Computed values

* zinc-blende GaAs [F-43m], S_{As}–Ga_{As} pair, most stable geometry for each charge state: DD-r2SCAN transition level above valence band (0/-1) 0.51 eV, pressure coefficient of the transition level's height above the valence band (0/-1) 4 meV/GPa, pressure coefficient of the transition level's depth below the conduction band (0/-1) 110 meV/GPa
* In2O3 in the amorphous state, 12 non-hydroxyl O atoms (those within 4 Å of the defect) at interstitial H (charge +1; as a hydroxyl; nearest metals In at 2.4 Å, In at 2.6 Å, In at 2.7 Å, In at 2.9 Å and In at 3.0 Å): r²SCAN (remark: not checked against measurements; a learned potential made the glass; without the cell's charged background, about 0.2 eV higher per unit of positive charge) mean initial-state O 1s binding-energy shift (relative to the same atoms without the defect) 0.09 eV